* a bilayer of ZrSSe (S-Zr-Se from the bottom) on GaSe in AbbA CaB stacking, sites lettered from the bottom, anions in capitals, strained to a common lattice: DFT-LDA (remark: not checked against measurements) relative energy (AbbA BcA stacking taken as zero) 23.23 meV per unit cell, distance from the top atomic plane of the lower layer to the bottom atomic plane of the upper layer 3.036 Å, dipole potential step (upper vacuum relative to lower vacuum) -67.5 mV, interlayer shear mode of rigid layers 10.1 cm-1, rigid-layer breathing mode frequency 28.5 cm-1
* parallel bilayer of MgCl2 on GaS midway between AbbA BcA and AbbA CaB stacking, site order bottom to top, uppercase = anion, coherently strained layers: optB86b-vdW (remark: not checked against measurements) relative energy (AbbA BcA stacking taken as zero) 10.68 meV per unit cell, distance from the top atomic plane of the lower layer to the bottom atomic plane of the upper layer 3.235 Å, dipole potential step (upper vacuum relative to lower vacuum) 95.3 mV